We ran Boltzmann equation in PET-MAD, on a structure that the potential relaxed and DFT didn't, with Zn's mass set to 200.6 on Ga2Te4Zn in I-4, #82 (temperature: 300, mass of: Zn, mass: 200.6) and found that its mean phonon thermal conductivity at room temperature from ML-potential Boltzmann transport with mass substitution on one element is 4.35 W/m·K, its κL along the highest-κL direction with one element's mass modified (BTE, MLIP, 300 K) is 4.42 W/m·K, its lowest directional κL at room temperature from the phonon Boltzmann transport equation using a machine-learning interatomic potential, with one element's mass modified is 4.20 W/m·K, its ratio of maximum to minimum directional lattice thermal conductivity at room temperature from the Boltzmann transport equation with a machine learning potential and a modified atomic mass for one element is 1.05, its isotopically pure κ_lat at room temperature (orientational average, phonon BTE, machine-learned force field, mass substitution on one element) is 4.59 W/m·K and its average phonon linewidth-to-frequency ratio at room temperature from the Boltzmann transport equation using a machine-learned potential with the mass of one element altered is 0.80 %.
When the (102) facet of BF4NO in P2_12_12_1, #19 is calculated with r²SCAN+rVV10, the surface formation energy is 0.26 J/m2.
We ran derived from AMSET without the carriers' screening of phonons (r²SCAN's bands fitted to HSE06's, with spin-orbit coupling), and from the phonons' Boltzmann equation (r²SCAN) on S2TeZn3 in Cc, #9 and found that its maximum p-type thermoelectric figure of merit at 900 K (κL scaled from 300 K) is 0.17.
We ran GGA-PBEsol on B4Be5V2 in Fmmm, #69 and found that its formation energy is -0.17 eV per atom.